Simulation summary

Compound & Symmetry & Case & Method & Remark & Result \\
\hline
AgCrTiS4 & I212121 & Ta substituting for Ti, 1 in 4 & DFT-PBEsol & doubtful: the moment doesn't fit the electron count, so bands are partly filled on this k-mesh & calculated gap between the highest occupied and lowest unoccupied levels 0.000 eV \\
Ba4SrB3N6 & Im-3m & neutral Ba vacancy, 28-site supercell & DFT (LDA) & - & density of states within about 0.4 eV of the Fermi energy 0.000 states/eV per atom \\
Nb4GeSe8(001) surface & F-43m & 5.2 Å thick layer & PET-OMat-S (machine-learned potential) & - & surface formation energy 0.22 J/m^2 \\
Mg2Cd3S5 & R-3m & - & SevenNet-l3i5 (machine-learned potential) & - & formation energy -0.85 eV per atom \\
Sc3In2AlN6 & Pm & neutral N vacancy (site 2 of 6), 48-atom supercell, elemental reference states & DFT-PBEsol & doubtful: it relaxed to a cell whose proportions differ from the given one's by over 8% & formation energy E_f 2.84 eV \\
NaGeP(11-20) surface & P63mc & 5.4 Å thick layer & DFT (LDA) & doubtful: it includes the strain energy of another functional's geometry & surface formation energy 0.65 J/m^2 \\
Zr2Pd2Cu2GaAl & P-4m2 & neutral antisite Pd on the Cu sublattice, 32-atom supercell, elemental reference states & DFT-HSE06 & doubtful: it includes the strain energy of another functional's geometry & formation energy E_f -0.83 eV \\
PtIn4 & P4/nbm & (101) surface, 6.4 Å film & v2-sregTM & doubtful & density of states within about 0.2 eV of the Fermi energy 0.512 states/eV per atom \\
Y4ZnAl & P4/mmm & - & DFT-PBEsol & - & cell volume per atom 25.5 A^3/atom \\
In7As6Sb & P1 & Sn substituting for As (site 5 of 6), 1 in 12 & DFT-r2SCAN & - & substitution energy 1.47 eV \\
scandium oxide fluoride & P41212 & Se-for-O substitution, 1-in-16 replacement & DFT-HSE06 & - & substitution energy 5.05 eV \\
MgSc4AgZn2 & R-3m & - & DFT-PBEsol & - & bulk modulus B 75 GPa \\